Sc2RuNi [Fm-3m] by HLE17 => mean density of states in a window of roughly ±0.2 eV centred on EF 0.531 states/eV per atom, Fermi-surface average of vF 3.909 10⁵ m/s
Ta2CoCuAl4 [R-3m] by r2SCAN => atomic volume 15 A^3/atom
PuGe2 [C2/c] by PBEsol (remark: doubtful: the cell's symmetry or starting geometry may have kept it from a lower structure) => mean distance to the closest neighbouring atom 2.630 Å, lattice parameter β (conventional cell) 109.6 degrees, shortest Ge–neighbor distance in the first coordination shell 2.419 Å, distance from Ge to its farthest first-shell neighbor 2.508 Å
FePt3Ni2 intermetallic [P1, no. 1], Cm-ordered by r2SCAN => mean density of states in a window of roughly ±0.4 eV centred on EF 0.696 states/eV per atom, near-EF spin polarization -52.62 %, largest single-site spin moment (m_max) 3.341 μB, energy relative to the ordered C2/m structure -19.92 meV/atom
Zr2AuGa3 intermetallic [R-3m, no. 166], ε_biax = +2.4% in the (11-20) plane by PBEsol => mean density of states in a window of roughly ±0.2 eV centred on EF 0.538 states/eV per atom, E(ε) − E(0) 15.20 meV/atom, mean in-plane stress σ∥ (positive = tensile) 5.809 GPa
Ti3MoN4 (titanium molybdenum nitride) [R-3m, no. 166] by r2SCAN-L => mean density of states in a window of roughly ±0.2 eV centred on EF 0.496 states/eV per atom
HgS (mercury sulfide) [P42/mnm, no. 136] by LDA (remark: doubtful: it includes the strain energy of another functional's geometry) => ΔE relative to P3m1 36.65 meV/atom
MnSn6 intermetallic [Cmcm, no. 63] by PBEsol => formation energy 0.1 eV atom⁻¹